Simulation summary

compound & case & functional & remark & result \\
\hline
Ru(0001) (clean surface) & reaction Hf(NMe2)4 → C8H23HfN4* + H* (by C-H scission; Hf(NMe2)4 = tetrakis(dimethylamido)hafnium) at a full inhibitor layer of CF3COOH (bound by CF3COOH → C2O2F3* + ½ H2; 6.3 per nm²), less one molecule per cell,, supercell area 1.57 nm², p$_{gas}$ = 10 Pa & transition-state theory on r²SCAN+rVV10 & not checked against measurements; with estimated vibrations & base-10 logarithm of the reverse rate coefficient in s⁻¹ at 250 °C 2.3; base-10 logarithm of the reactive sticking coefficient, 250 °C -9.4 \\
W(110) (clean surface) & reaction HfCp2Me2 → Hf(C5H5)2Me* + Me* (HfCp2Me2 = bis(cyclopentadienyl)dimethylhafnium) at a full inhibitor layer of 3-hexyne (bound by hexyne → C6H9* + ½ H2; 3.4 per nm²), less one molecule per cell,, supercell area 1.48 nm², p$_{gas}$ = 10 Pa & transition-state theory on optB88-vdW//r²SCAN+rVV10 & not checked against measurements; from a constrained structure, not a true saddle; other bonds change too; with estimated vibrations & base-10 logarithm of the reverse rate coefficient in s⁻¹ at 250 °C -1.1 \\
non-crystalline HfO$_{2}$ with 6.7 surface OH groups per square nanometer & reaction O-H* + HfCp(NMe2)3 → O-Hf(C5H5)(NMe2)2* + HNMe2 (HfCp(NMe2)3 = (cyclopentadienyl)tris(dimethylamido)hafnium) at a full inhibitor layer of methanethiol (bound by MeSH + OH* → CH3S* + H2O; 3.3 per nm²), less one molecule per cell,, supercell area 1.19 nm², p$_{gas}$ = 10 Pa & transition-state theory on r²SCAN+rVV10 & not checked against measurements; a spectator ligand has slipped on or left its metal; one patch of a glass that a learned potential made; with estimated vibrations & base-10 logarithm of the reverse rate coefficient in s⁻¹ at 250 °C 11.3 \\